DFT results

Formula & Space group & System & Theory & Remark & Result & experiment \\
\hline
Si3N4/Al0.25Ga0.75N system (polar Al0.25Ga0.75N orientations) & - & Si atom (bonded to 4 N at 1.66 to 1.87 Å; 1.8 Å from the defect's centre; 2.9 Å into the amorphous Si3N4 from the interface at the N face (000-1) of Al0.25Ga0.75N) at an N vacancy (charge +1; 2.3 Å into the amorphous Si3N4 from the interface at the N face (000-1) of Al0.25Ga0.75N) in a stack & HSE06 ΔSCF & atoms' shifts narrowly missed their lab check; one small model of the interface; includes a wider rearrangement of the stack; a bond of the stack has broken; a lower structure may be missing; the frozen core made Si's shifts 12% too large in test molecules & Si 2p binding energy shift relative to the average inside the defect-free amorphous Si3N4 0.25 eV & - \\
the reaction Hf(NH3)(Cp)* → Hf(NH2)(Cp)* + H* on Hf/N-terminated HfN(100) & - & - & harmonic transition-state theory on optB88-vdW//rev-vdW-DF2 & the same calculation in rev-vdW-DF2 missed its lab check on barriers; the barrier may be too low, as DFT didn't follow the whole path & base-10 logarithm of the forward reaction rate constant in s⁻¹ at 200 °C 10.5; base-10 logarithm of the forward reaction rate constant in s⁻¹ at 300 °C 10.7; base-10 logarithm of the forward reaction rate constant in s⁻¹ at 400 °C 10.9; log10(k_rev/s⁻¹) at 300 °C, per site at unit coverages -7.7 & - \\
tetragonal (P42/nmc) HfO2 co-doped with 3.12 at.% Ba and 6.25 at.% Nb (cation basis) & - & stress-free, one quasi-random Hf29Nb2BaO64 cell & HSE06 on r2SCAN+rVV10 geometries & not checked against measurements; the tetragonal cell is distorted, and is tetragonal only on average & highest occupied state relative to that of the ferroelectric Pca2_1 phase (anion alignment) -0.34 eV; ΔEC relative to the polar Pca21 phase (aligned at the anions) 0.22 eV & - \\
cubic RuSi & Pm-3m & - & PBEsol on r2SCAN geometries & - & ΔHf -0.7 eV per atom & RuSi (phase not stated): formation enthalpy -15.9 kcal/mol (298 K) \\
the aqueous oxidation of the Ge-H bond of GeH3-H by H2O2 with NH3 & - & 3 further explicit waters, etchant at 1 mol/L, its parts already together, one-step oxidation & ωB97M-V/C-PCM//B3LYP-D4 & this method missed its lab check; probably too high, as this functional overestimates saddles with a long O-O bond & transition-state Gibbs free energy relative to separated reactants, Ge-O and H-O formation, Ge-H and O-O cleavage and H transfer at 25 °C 179.1 kJ/mol & - \\
t-Hf0.5Zr0.5O2 (100) slab in vacuum (P42/nmc, 8 cation layers) & - & indexed on a 3.6 × 3.6 × 5.2 Å cell, Hf and Zr in alternate planes, with 3 × (O replaced by 2 F) on each face per 37 Å² cell & one-shot HSE06 on r2SCAN+rVV10 orbitals and geometries & not checked against measurements; it may have no barrier to the lower form; only metastable; the k-mesh can miss a band edge & electron affinity from the bulk CBM at the surface with the lower vacuum level 4.58 eV & - \\
cubic ZrN & Fm-3m & yttrium incorporated on the zirconium sublattice, rich limits set by the pure elements or spontaneous vacancies, ignoring other compounds & RPBE on r2SCAN geometries & not checked against measurements & Y impurity formation energy in the Zr-rich limit, referenced to bulk Y -0.31 eV; Y impurity formation energy in the N-rich limit, referenced to bulk Y -2.28 eV & - \\
W & Im-3m & Al-O pair (Al on W's site and interstitial O), 108-site supercell & PBEsol on rescaled r2SCAN geometries & not checked against measurements; the interaction reaches far, so further shells and periodic images may matter & maximum binding energy among the configurations examined (attraction positive) 1.308 eV & - \\
F_N centre near the interface of Al2O3-capped GaN(0001) & - & 0.4 Å into the GaN from interface 1, the Ga face, (0001), of GaN against Al2O3 & HISS & one site in one model; shallow levels aren't counted; includes a wider rearrangement of the stack & lowest-energy charge state with the Fermi level at the GaN valence band edge 2 e; q(EF = E_CBM), GaN -2 e & - \\
Pd at the Cu(111)/C-terminated 3C-SiC(-1-1-1) coincidence interface & - & one solute atom per 0.72 nm², matched at 13:9 surface cells, rotated by 13.9°, SiC strained by -1.4% and -1.4% & r2SCAN & this method missed its lab check; an idealized interface, with no sites tried inside the SiC; includes a transfer of charge that parted faces wouldn't have & change in Griffith work of interfacial separation per solute atom (Rice-Wang, negative if embrittling), solute on the SiC fracture surface 0.89 eV; change in work of separation per unit area, solute on the SiC fracture surface 0.20 J/m² & - \\
orthorhombic Cu3Al & Pmmn & freestanding 0.89 nm (001) film, with the a axis shorter than b, 8 atomic layers, both faces Al/Cu-terminated and cut 0.77 Å above the next Cu layer, 300 K, current along [100] & RPBE on rescaled r2SCAN geometries & not checked against measurements & ballistic electrical conductance per unit transverse length 9.06 G₀/nm; specific ballistic conductance Gb/A 0.767 ×10¹⁵ S/m²; ballistic conductance per area normalized to the bulk value 0.757; conductivity relative to bulk at the same constant relaxation time 0.710 & - \\
amorphous In-Ga-Zn oxide (In:Ga:Zn = 3:1:2) & - & O atom (bonded to 3 In and 1 Ga; 3.21 Å from the defect) at an O vacancy holding one H (charge -1; as H on metal; the missing O was bonded to 1 In and 2 Zn; nearest metals Zn at 1.8 Å, In at 1.9 Å, Zn at 1.9 Å, In at 3.1 Å and Ga at 3.5 Å) & r2SCAN & not checked against measurements; a learned potential made the glass; it may ionize in a larger cell; metals trap two of the electrons, and in HSE06 such forms are almost never as stable as charge +1; without the cell's charged background, about 0.2 eV higher per unit of positive charge; with the core hole its sign may differ & O 1s XPS binding energy shift (initial-state approximation) referenced to the mean of all O sites in the defect-free film 0.03 eV; initial-state contribution to the O 1s binding energy shift, referenced to the same atom with no defect present -0.37 eV & - \\
reactant complex of the gas-phase oxidative addition Rh(Me-amd)(CO)2 + Cl2 → Rh(Me-amd)Cl2(CO)2 & - & singlet; Me-amd: N,N'-dimethylacetamidinate & r2SCAN-D4//ωB97X-D3(BJ) & not checked against measurements & ΔH(298 K) relative to separated reactants -58.9 kJ/mol & - \\
diamond (C) & - & oxygen–vacancy pair (O_C–v_C), in its lowest form at each charge & r2SCAN & - & lowest principal value of the force dipole tensor at defect charge q = +1, Fermi level at the top of the valence band (positive when it dilates the crystal) -5.2 eV; median eigenvalue of Pij for q = +1 and EF = Ev (positive = lattice expansion) 4.1 eV; elastic dipole tensor, max. principal value (q = +1, EF at VBM, > 0 for expansion) 9.0 eV & - \\
rutile TiO2 & - & platinum incorporated on the titanium sublattice, net spin 0 μB at charge 0 and 1 μB at charge -1 & r2SCAN & depends on the cell's size; such values missed their lab check & reorganisation energy λ for q = 0, starting at the q = -1 equilibrium geometry 0.47 eV; Huang–Rhys factor in charge state 0, starting from the geometry of charge state -1 8.6; effective harmonic phonon energy of the q = 0 potential energy curve in the 0/-1 configuration coordinate diagram 37 meV; effective harmonic phonon energy of the q = -1 potential energy curve in the 0/-1 configuration coordinate diagram 31 meV & - \\
non-crystalline Ga-Zn oxide of metal composition Ga:Zn = 1:1 & - & O atom (bonded to 2 Ga and 2 Zn; to 2 Ga and 1 Zn without the defect; 2.93 Å from the defect) at interstitial H (charge -1; as a hydroxyl; nearest metals Zn at 2.4 Å, Ga at 2.5 Å, Ga at 2.6 Å, Zn at 2.7 Å and Ga at 3.0 Å) & HSE06 on r2SCAN geometries & such values missed their lab check; a learned potential made the glass; metals trap two of the electrons; includes a lasting rearrangement of the glass & NQCC C_Q for ¹⁷O 2.62 MHz & - \\